Simulation summary

r2SCAN+rVV10 run on CsLi₂BaPt₂ (space group P4/nmm) finished: formation energy per atom = -0.40 eV atom⁻¹
r2SCAN+rVV10 run on cubic double perovskite Ba₂YBiO₆ finished: formation energy per atom = -2.74 eV atom⁻¹
r2SCAN+rVV10 run on Na₂Si₇As₆ (space group P2₁/m) finished: formation energy per atom = -0.23 eV atom⁻¹
r2SCAN+U run on NiTa2O6 (space group P321) finished: formation energy per atom = -2.79 eV atom⁻¹
r2SCAN run on La₃SnO₆ (space group R-3) finished: formation energy per atom = -3.13 eV atom⁻¹
r2SCAN run on BaCd₄Al₁₂S₂₁ (space group Fmm2) finished: formation energy per atom = -1.22 eV atom⁻¹
r2SCAN run on Ba4Ti2Nb4O13 (space group I4/mmm), no spin finished: formation energy per atom = -3.00 eV atom⁻¹
r2SCAN run on TiNbC₂ (space group I4₁/amd) finished: formation energy per atom = -0.85 eV atom⁻¹
r2SCAN run on Mg₃In₂O₆ (space group C2/m) finished: formation energy per atom = -2.37 eV atom⁻¹
r2SCAN+rVV10 run on Cs2Sb3As3Te (space group P-1) finished: formation energy per atom = -0.33 eV atom⁻¹
r2SCAN run on Sr₁₅Fe₂Ti₈O₃₅ (space group C2/c) finished: formation energy per atom = -3.19 eV atom⁻¹
HSE06 run on Ni₃Ru₃Al₄Te₂ (space group P-4m2) finished: formation energy per atom = -0.59 eV atom⁻¹